Calculated properties

K2AgAsBr6 (space group Fm-3m) / r2SCAN+rVV10, averaged at 300 K / avg. m_h* 0.34 m_e
AgScTe2 (space group P3m1) / a calculation of effective masses (r2SCAN on HSE06+D3's structure, without spin-orbit coupling) / avg. m_h* 0.29 m_e / electron effective mass for density of states calculations 2.05 m_e / lightest principal electron mass 0.67 m_e / heaviest principal electron mass 0.74 m_e / CB to CB+1 separation ΔE at the CBM k-point 1.27 eV / DOS effective mass m_d* for holes 0.58 m_e
PbSe (space group Cmcm) / r2SCAN+rVV10, averaged at 300 K / avg. m_h* 0.23 m_e [experiment: PbSe (Fm-3m): hole mass 0.34 m_e (300 K)]
K2Hg3Se4 (space group Ibam) / r2SCAN+rVV10, averaged at 300 K / avg. m_h* 1.70 m_e
BiPtNbO5 (space group Pm) / r2SCAN+rVV10, averaged at 300 K / avg. m_h* 1.42 m_e
CsHgCl3 (space group I4/mcm) / r2SCAN+rVV10, averaged at 300 K / avg. m_h* 0.63 m_e
Ca3(BO3)2 (space group R-3c) / r2SCAN+rVV10, averaged at 300 K / avg. m_h* 1.83 m_e
PbInBr3 (space group R-3) / r2SCAN, averaged at 300 K / avg. m_h* 0.943 m_e
O3-NaFeO2 / r2SCAN+U, averaged at 300 K / avg. m_h* 3.09 m_e
Cs3Mn2GeCl9 (space group P-3m1) / r2SCAN+rVV10, averaged at 300 K / avg. m_h* 1.19 m_e
2H-LiNbSe2 / a calculation of effective masses (r2SCAN on HSE06's structure, without spin-orbit coupling) / avg. m_h* 0.67 m_e / electron effective mass for density of states calculations 1.85 m_e / lightest principal electron mass 0.44 m_e / heaviest principal electron mass 0.66 m_e / CB to CB+1 separation ΔE at the CBM k-point 0.76 eV / DOS effective mass m_d* for holes 0.66 m_e
LiGe2BrCl2 (space group P-3m1) / r2SCAN+D4, averaged at 300 K / avg. m_h* 0.65 m_e
Ra2SnO4 (space group I4/mmm) / r2SCAN, averaged at 300 K / avg. m_h* 1.67 m_e
Mg3Al2O6 (space group C2/m) / a calculation of effective masses (r2SCAN on HSE06's structure, without spin-orbit coupling) / avg. m_h* 1.77 m_e / electron effective mass for density of states calculations 0.39 m_e / lightest principal electron mass 0.38 m_e / heaviest principal electron mass 0.40 m_e / CB to CB+1 separation ΔE at the CBM k-point 3.30 eV / DOS effective mass m_d* for holes 2.96 m_e
KZnAs (space group P6_3/mmc) / r2SCAN, averaged at 300 K / avg. m_h* 0.401 m_e
chalcopyrite ZnGeAs2 (space group I-42d) / r2SCAN, averaged at 300 K / avg. m_h* 0.30 m_e [experiment: hole mass 0.4 m_e (chalcopyrite)]
ScOI (space group C2/m) / r2SCAN+D4, averaged at 300 K / avg. m_h* 0.79 m_e
Zn2P2S6 (space group C2/m) / r2SCAN+rVV10, averaged at 300 K / avg. m_h* 0.75 m_e
ReAlSi (space group Imm2) / r2SCAN, averaged at 300 K / avg. m_h* 0.31 m_e
Ca2MnZnSb2F2 (space group P-4m2) / r2SCAN, averaged at 300 K / avg. m_h* 0.30 m_e
In2Ga4O9 (space group P6_3/mcm) / r2SCAN, averaged at 300 K / avg. m_h* 3.12 m_e
rock-salt BaO (space group Fm-3m) / a calculation of effective masses (r2SCAN on HSE06's structure, without spin-orbit coupling) / avg. m_h* 1.03 m_e / electron effective mass for density of states calculations 1.19 m_e / lightest principal electron mass 0.51 m_e / heaviest principal electron mass 0.51 m_e / CB to CB+1 separation ΔE at the CBM k-point 4.28 eV / DOS effective mass m_d* for holes 3.76 m_e [experiment: BaO (phase not stated): electron mass 0.59 m_e (600 K, Hall mobility)]
Ag2CaGeS4 (space group I222) / r2SCAN, averaged at 300 K / avg. m_h* 0.43 m_e
BaGa2Te4 (space group Cccm) / r2SCAN+rVV10, averaged at 300 K / avg. m_h* 0.77 m_e